First-principles data

compound & case & theory & remark & result \\
\hline
fluorinated wurtzite ZnO(10-10), with 11.9 F per nm² & F atom (bonded to 2 Zn of the surface; one of 3 alike) of reacted NF3 (split into NO (with O from the slab, with no bond to the surface) and 3 × F (on Zn)), coverage 0.75 per nm² & PBEsol ΔSCF on r2SCAN+rVV10 geometries & its lab check passed, but had no case like this; the surface is metastable, as it has a lower form; other products may be lower & F 1s core-level binding energy (CLBE, from the surface's pre-adsorption vacuum level, aligned to one measured peak) 691.18 eV \\
fluorinated monoclinic HfO₂(-111) surface (18.3 F/nm²) & surface F atom (bonded to Hf; 0.5 Å below the adsorbate-free surface's top heavy atom; one of 2 alike) beside reacted SF4 (split into F3S (with no bond to the surface) and F (on Hf)), adsorption density 0.76 nm⁻² & HSE06 ΔSCF on r2SCAN+rVV10 geometries & its lab check passed, but had no case like this; the surface is metastable, as it has a lower form; other products may be lower & F 1s core-level binding energy (CLBE, from the surface's pre-adsorption vacuum level, aligned to one measured peak) 691.23 eV \\
Al2O3 on In0.5Ga0.5As(110) & added F atom (bonded to 1 Al at 1.79 Å; 2.2 Å into the amorphous Al2O3 from the interface) at an As dangling bond (backed by two Ga and one In) with added F (charge -2; 0.7 Å into the amorphous Al2O3 from the interface) in a stack & r2SCAN ΔSCF on HSE06 geometries & atoms' shifts narrowly missed their lab check; one small model of the interface; the alloy is an ordered stand-in; the passivant doesn't stay bonded at the defect; the defect has rebonded away from its first site & F 1s BE referenced to the In₀.₅Ga₀.₅As VBM (calibrated to a single experimental peak) 684.25 eV \\
Si(100)-(2×1), with one OH and one H on each dimer, and every OH on the same side of the row & F atom (in a molecule with no bond to the surface; bonded to Cl; accepting an H bond from O; one of 2 alike) of intact adsorbed ClF3, coverage 0.85 per nm² & PBEsol ΔSCF on r2SCAN+rVV10 geometries & the surface is metastable, as it has a lower form; at best metastable, as a reacted form is lower; less sure, as electrons probably drifted into a level that the hole pulls down & F 1s core-level binding energy (CLBE, from the surface's pre-adsorption vacuum level, aligned to one measured peak) 688.74 eV \\
Ge(100)-(2×1) slab with one OH at the same end of every dimer in a row and one H at the opposite end & F atom (in C5H2F6O2; bonded to C; one of 6 alike) of reacted hexafluoroacetylacetone (enol) (turned into C5H3F6O3 (with OH from the slab, on Ge)), adsorption density 0.78 nm⁻² & PBEsol ΔSCF on r2SCAN+rVV10 geometries & its lab check passed, but had no case like this; other products may be lower & F 1s core-level binding energy (CLBE, from the surface's pre-adsorption vacuum level, aligned to one measured peak) 692.41 eV \\
a-SiO₂/a-InGaZnO₄ stack (model 2) & added F atom (bonded to 1 Si at 1.62 Å; 0.3 Å into the amorphous InGaZnO4 from the interface) at an O vacancy with added H and F (charge +2; 0.9 Å into the amorphous InGaZnO4 from the interface) in a stack & HSE06 ΔSCF & atoms' shifts narrowly missed their lab check; one small model of the interface & F 1s core-level binding energy referenced to the a-InGaZnO₄ VBM (calibrated against one experimental line) 685.54 eV \\
hydroxylated (-111) surface of monoclinic ZrO₂ with 4.5 bridging OH groups per nm² & F atom (bonded to C; one of 7 alike) of intact adsorbed octafluorocyclobutane, adsorption density 0.75 nm⁻² & PBEsol ΔSCF on r2SCAN+rVV10 geometries & its lab check passed, but had no case like this & F 1s core-level binding energy (CLBE, from the surface's pre-adsorption vacuum level, aligned to one measured peak) 694.09 eV \\
(111) facet of MgO, hydroxylated to 13.1 bridging OH per nm² & F atom (bonded to W; one of 6 alike) of intact adsorbed WF6, adsorption density 1.09 nm⁻² & r2SCAN ΔSCF on r2SCAN+rVV10 geometries & its lab check passed, but had no case like this; at best metastable, as a reacted form is lower; a bond of the surface opens; less sure, as electrons probably drifted into a level that the hole pulls down & F 1s core-level binding energy (CLBE, from the surface's pre-adsorption vacuum level, aligned to one measured peak) 687.24 eV \\
La₂O₃(0001) (hexagonal, hydroxylated, 10.0 OH/nm²) & F atom (bonded to La of the surface; accepting 3 H bonds from O) of reacted HF (split into F (on La) and H (on O)), adsorption density 0.83 nm⁻² & r2SCAN ΔSCF on r2SCAN+rVV10 geometries & its lab check passed, but had no case like this; one of several forms of this termination; the surface is metastable, as it has a lower form; other products may be lower; a little less sure, as it converged slowly & F 1s core-level binding energy (CLBE, from the surface's pre-adsorption vacuum level, aligned to one measured peak) 687.21 eV \\
AlN(0001), with three F for every four top Al atoms & surface F atom (bonded to Al, and to Zn of the adsorbate; 0.1 Å below the adsorbate-free surface's top heavy atom) beside intact adsorbed ZnEt2, coverage 1.00 per nm² & r2SCAN ΔSCF on r2SCAN+rVV10 geometries & its lab check passed, but had no case like this; the slab has an unscreened polarization field; the slab's own field lowers the top's lines by roughly 0.55 eV against the substrate's; at best metastable, as a reacted form is lower; a bond of the surface opens & F 1s core-level binding energy (CLBE, from the surface's pre-adsorption vacuum level, aligned to one measured peak) 691.74 eV \\
clean (111) surface of aluminum & F atom (bonded to C; F-C 1.34 Å; one of 2 alike) of intact adsorbed hexafluorobutadiene, adsorption density 0.91 nm⁻² & PBEsol ΔSCF on r2SCAN+rVV10 geometries & its lab check passed, but had no case like this; at best metastable, as a reacted form is lower & BE(F 1s) relative to the Fermi edge with single-line experimental calibration 686.89 eV \\
clean (110) surface of tungsten & F atom (bonded to C, and to W of the surface; one of 3 alike) of intact adsorbed hexafluorobutadiene, adsorption density 0.88 nm⁻² & PBEsol ΔSCF on r2SCAN+rVV10 geometries & its lab check passed, but had no case like this; at best metastable, as a reacted form is lower & BE(F 1s) relative to the Fermi edge with single-line experimental calibration 685.58 eV \\